Simulation summary

With PET-MAD-S 1.6 (machine-learned potential), we obtain for ordered Ge0.5Si2.5C (Pmm2, #25) an energy of formation of 0.19 eV/atom.

With WC, we obtain for Cs1 Rh1 Te2 (R-3m, #166) (remark: doubtful: it includes the strain energy of another functional's geometry) an energy of formation of -0.62 eV/atom.

Calculations on Ca2 Pt1 Sn1 (P4/mmm, #123) with DFT-r2SCAN yield an energy of formation of -0.82 eV/atom.

Calculations on Bi2 S4 Sn2 Te1 (Cm, #8) with SevenNet-l3i5 (machine-learned potential) yield an energy of formation of -0.33 eV/atom.

With DFT-r2SCAN, we obtain for Sc4Se3O4 (Amm2) an energy of formation of -2.91 eV/atom.

With r2SCAN+D3(BJ), we obtain for In1 O6 Sc3 (R-3, #148) an energy of formation of -3.35 eV/atom.

Calculations on MgZrRhZn (F-43m) with r2SCAN-L yield an energy of formation of -0.47 eV/atom.

With PET-OMAD-S+D3(BJ) (machine-learned potential), we obtain for ordered Mg0.25Hg0.375Zn0.375S (P3m1, #156) an energy of formation of -0.76 eV/atom.